Computed values

We ran r2SCAN on a freestanding (110) thin film (t = 1.77 nm) of cubic Ir (iridium) (No. 225) ([11̄0] transport, 13 ML slab, 300 K) (remark: not checked against measurements) and found that its conductance per unit width in the ballistic limit is 34.3 G₀/nm, its ballistic conductance per unit area is 1.50 ×10¹⁵ S/m², its ballistic conductance per unit area relative to bulk is 0.748 and its fraction of bulk conductivity at the same constant scattering time is 0.562. We ran r2SCAN on a freestanding (111) thin film (t = 0.62 nm) of cubic Cu (copper) (No. 225) (thickness: 3 atomic layers, top-side adsorbate: ordered F at 9 atoms/nm², temperature: 300 K, transport direction: [12̄1]) (remark: not checked against measurements) and found that its ballistic Landauer conductance per unit width at μ − E_F = -0.2 eV is 7.61 G₀/nm, its ballistic Landauer conductance per unit width at μ − E_F = -0.1 eV is 7.67 G₀/nm, its ballistic Landauer conductance per unit width at μ − E_F = +0.1 eV is 7.56 G₀/nm and its ballistic Landauer conductance per unit width at μ − E_F = +0.2 eV is 7.46 G₀/nm. We ran RPBE on rescaled r²SCAN geometries on a free-standing 0.72 nm thick (110) film of Al3Sc (Pm-3m) (5 atomic layers, both faces Al-terminated, with 4.2 Cl atoms/nm² adsorbed in an ordered layer on the top face, 300 K, current along [1-10]) (remark: not checked against measurements) and found that its ballistic Landauer conductance per unit width at μ − E_F = -0.2 eV is 5.51 G₀/nm, its ballistic Landauer conductance per unit width at μ − E_F = -0.1 eV is 5.46 G₀/nm, its ballistic Landauer conductance per unit width at μ − E_F = +0.1 eV is 4.25 G₀/nm and its ballistic Landauer conductance per unit width at μ − E_F = +0.2 eV is 4.30 G₀/nm. When a freestanding (001) thin film (t = 0.39 nm) of tetragonal WSi₂ (tungsten disilicide) (No. 139) (3 atomic planes, Si termination top and bottom, bulk-truncated d_12(Si–W) = 1.29 Å, 300 K, I ∥ [010]) is calculated with RPBE on rescaled r²SCAN geometries (remark: not checked against measurements; a lower magnetic state may have been missed), the conductance per unit width in the ballistic limit is 7.36 G₀/nm, the ballistic conductance per unit area is 1.45 ×10¹⁵ S/m², the ballistic conductance per unit area relative to bulk is 11.1 and the fraction of bulk conductivity at the same constant scattering time is 8.69. When a freestanding (111) thin film (t = 1.13 nm) of cubic PtAl (No. 198) (16 atomic layers thick, inequivalent surfaces, Pt termination on top, cleaved 0.87 Å above the next Al plane, current in the [101̄] direction at 300 K) is calculated with PBEsol on rescaled r²SCAN geometries (remark: not checked against measurements), the ballistic Landauer conductance per unit width at μ − E_F = -0.2 eV is 3.42 G₀/nm, the ballistic Landauer conductance per unit width at μ − E_F = -0.1 eV is 3.22 G₀/nm, the ballistic Landauer conductance per unit width at μ − E_F = +0.1 eV is 3.75 G₀/nm and the ballistic Landauer conductance per unit width at μ − E_F = +0.2 eV is 3.17 G₀/nm. When a free-standing 1.13 nm thick (110) film of MoSi2 (I4/mmm) (5 atomic layers, with 5.6 H atoms/nm² adsorbed in an ordered layer on the top face, 300 K, current along [1-1-1]) is calculated with r2SCAN (remark: not checked against measurements), the ballistic Landauer conductance per unit width at μ − E_F = -0.2 eV is 6.46 G₀/nm, the ballistic Landauer conductance per unit width at μ − E_F = -0.1 eV is 5.09 G₀/nm, the ballistic Landauer conductance per unit width at μ − E_F = +0.1 eV is 4.86 G₀/nm and the ballistic Landauer conductance per unit width at μ − E_F = +0.2 eV is 5.24 G₀/nm. We ran PBEsol on rescaled r²SCAN geometries on a freestanding (100) thin film (t = 1.14 nm) of cubic Rh (rhodium) (No. 225) (thickness: 6 atomic layers, top-side adsorbate: ordered H at 6.9 atoms/nm², temperature: 300 K, transport direction: [001]) (remark: not checked against measurements) and found that its conductance per unit width in the ballistic limit is 22.0 G₀/nm, its ballistic conductance per unit area is 1.50 ×10¹⁵ S/m², its ballistic conductance per unit area relative to bulk is 0.627, its fraction of bulk conductivity at the same constant scattering time is 0.426 and its ballistic conductance relative to the clean film along the same crystal direction is 0.780. We ran r2SCAN on a freestanding (100) thin film (t = 0.75 nm) of cubic IrAl (No. 221) (thickness 5 atomic layers, two Al-terminated surfaces, T = 300 K, I ∥ [010]) (remark: not checked against measurements; magnetic here, unlike the bulk, perhaps spuriously) and found that its conductance per unit width in the ballistic limit is 4.20 G₀/nm, its ballistic conductance per unit area is 0.434 ×10¹⁵ S/m², its ballistic conductance per unit area relative to bulk is 1.35, its fraction of bulk conductivity at the same constant scattering time is 0.947 and its relative contribution of the higher-conductance spin channel to the ballistic conductance is 50 %.